Ti3Pt5 in Ibam
functional: DFT-r2SCAN
theoretical band gap with SOC: 0.00 eV

Ba2ZnBi5 in No. 107
functional: r2SCAN+rVV10
theoretical band gap with SOC: 0.00 eV

FeAuSn2 in No. 164
functional: DFT-r2SCAN
theoretical band gap with SOC: 0.00 eV

Sb10Se3 in No. 166
functional: r2SCAN+rVV10
theoretical band gap with SOC: 0.00 eV

Au4InBiSb2 in No. 139
functional: DFT-HSE06
theoretical band gap with SOC: 0.00 eV

Ca2IrZnC in P4/mmm
functional: DFT-r2SCAN
theoretical band gap with SOC: 0.00 eV

Li3RhPa2Se6 in C2/m
functional: DFT-r2SCAN
theoretical band gap with SOC: 0.00 eV

La8As3NTe4 in No. 166
functional: r2SCAN+rVV10
theoretical band gap with SOC: 0.00 eV

Hf6IrN4 in No. 63
functional: DFT-r2SCAN
theoretical band gap with SOC: 0.00 eV

Cs2MnTe3 in No. 63
functional: r2SCAN+rVV10
theoretical band gap with SOC: 0.00 eV

MnAu4Al2 in I4/mmm
functional: DFT-r2SCAN
theoretical band gap with SOC: 0.00 eV

Hf2TaN4 in No. 227
functional: DFT-HSE06
theoretical band gap with SOC: 0.00 eV

YMgHg2 in No. 225
functional: DFT-r2SCAN
theoretical band gap with SOC: 0.00 eV

Ta4InC2As in P-6m2
functional: DFT-r2SCAN
theoretical band gap with SOC: 0.00 eV

YPtP in No. 194
functional: DFT-HSE06
theoretical band gap with SOC: 0.00 eV

MgZrPd2Bi2 in No. 122
functional: DFT-HSE06
theoretical band gap with SOC: 0.00 eV

SrRuOsP2 in No. 119
functional: DFT-HSE06
theoretical band gap with SOC: 0.00 eV

LaNiPdSnSb in No. 129
functional: DFT-r2SCAN
theoretical band gap with SOC: 0.00 eV

Y2Ir3Al9 in Cmcm
functional: DFT-r2SCAN
theoretical band gap with SOC: 0.00 eV

Ca2Sc2Pb2O in No. 139
functional: DFT-HSE06
theoretical band gap with SOC: 0.00 eV

Tm2Au2Sn in P42/mnm
functional: DFT-r2SCAN
remark: 4f levels left out
theoretical band gap with SOC: 0.00 eV

Ir2InB2 in No. 139
functional: DFT-r2SCAN
theoretical band gap with SOC: 0.00 eV

Na4CuPt3O8 in No. 12
functional: DFT-HSE06
theoretical band gap with SOC: 2.59 eV

Cu2AgAu in No. 123
functional: DFT-r2SCAN
theoretical band gap with SOC: 0.00 eV

Sr2PdPt4Sb3 in No. 115
functional: DFT-r2SCAN
theoretical band gap with SOC: 0.00 eV

Sr2Au2BiSb in No. 187
functional: DFT-HSE06
theoretical band gap with SOC: 0.00 eV

Mg5ZnCl12 in C2/m
functional: DFT-HSE06
theoretical band gap with SOC: 6.50 eV

Hf6C2ON3 in No. 12
functional: DFT-r2SCAN
theoretical band gap with SOC: 0.00 eV

Ca3Tl5 in No. 63
functional: DFT-r2SCAN
theoretical band gap with SOC: 0.00 eV

TiTaZn4 in No. 47
functional: DFT-r2SCAN
theoretical band gap with SOC: 0.00 eV

SnIrS3 in P21/m
functional: DFT-HSE06
theoretical band gap with SOC: 0.00 eV

Bi8Se9 in R-3m
functional: DFT-HSE06
theoretical band gap with SOC: 0.00 eV